Simulation summary

[DFT (r2SCAN)] Zr2CoPt (space group Pmc21): DOS at EF with SOC = 0.81 per eV per atom, cohesive energy including spin-orbit coupling = 5.93 eV/atom
[DFT (r2SCAN)] LaNi2Sn (space group Pmma): DOS at EF with SOC = 0.77 per eV per atom